DFT results

r2SCAN with a full core hole run on amorphous InGaZnO4, O atom (neighbours Ga at 1.93 Å (which has 4 O), Zn at 1.96 Å (3 O), In at 2.13 Å (5 O), In at 2.48 Å (5 O); 2.03 Å from the defect) at an O vacancy (charge +2; the missing O was bonded to 2 In and 1 Zn; nearest metals In at 1.9 Å, In at 2.3 Å, Zn at 2.4 Å, Ga at 3.4 Å and Ga at 3.5 Å), 1 eV broadening, energy scale calibrated to ZnO's measured peak (remark: not checked against measurements; a learned potential made the glass; includes a lasting rearrangement of the glass) finished: O K-edge XAS peak cross-section (1st of 2 peaks) = 1.04 Mb, maximum cross-section σ_max of O K-edge absorption peak 2 of 2 = 0.79 Mb